Simulation summary

Within DD-PBE0 on HSE06 geometries, the Al-C pair (Al_Zr–C_O) in monoclinic ZrO₂ (charge 0, spin 1/2, on the O site with 3 Zr at a mean 2.09 Å, about C1 symmetry, nucleus: O with 3 Zr at 2.03 to 2.17 Å, 2.98 Å from the atom with the most spin) (remark: this charge is never the stable one) is found to have a Fermi contact hyperfine coupling a_iso of ¹⁷O of -7.08 MHz, an A_dip(¹⁷O) (A∥ = A_iso + 2A_dip) of -2.54 MHz, a nuclear quadrupole coupling constant of ¹⁷O of 0.66 MHz and a N↑ − N↓ in the atom's Voronoi cell of 0.020 electrons.

The Cl-Ge pair (Cl_O–Ge_Al) in corundum (Al₂O₃) (charge -1, spin 1/2, about C1 symmetry, nucleus: O with 3 Al at 1.78 to 1.88 Å, 2.87 Å from the atom with the most spin) was studied in hybrid DFT (HSE06), where its Fermi contact hyperfine coupling a_iso of ¹⁷O equals -11.5 MHz, its A_dip(¹⁷O) (A∥ = A_iso + 2A_dip) equals -2.77 MHz, its nuclear quadrupole coupling constant of ¹⁷O equals 3.64 MHz, its electric field gradient asymmetry parameter equals 0.70, its N↑ − N↓ in the atom's Voronoi cell equals 0.029 electrons and its s-orbital spin population in the atom's PAW sphere equals 0.001 electrons.

Within PBEsol on HSE06 geometries, the Ti-H pair (Ti_Hf–Hᵢ) in ferroelectric orthorhombic HfO₂ (charge -2, spin 1/2, about C1 symmetry, nucleus: O with 2 Hf at 2.02 to 2.12 Å and 1 Ti at 2.12 Å, 2.12 Å from the atom with the most spin) (remark: the electron may be partly the host's own) is found to have a Fermi contact hyperfine coupling a_iso of ¹⁷O of 2.97 MHz, an A_dip(¹⁷O) (A∥ = A_iso + 2A_dip) of -2.16 MHz, a nuclear quadrupole coupling constant of ¹⁷O of 1.59 MHz and a N↑ − N↓ in the atom's Voronoi cell of 0.018 electrons.